DFT results

1. amorphous InGaZnO4 cooled from the melt at 270 K/ps, Zn atom (bonded to 5 O at 1.95 to 2.14 Å), pristine structure from quench run 7: r2SCAN with semicore states (remark: such values missed their lab check; a learned potential made the glass) quadrupole coupling C_Q of ⁶⁷Zn -7.4 MHz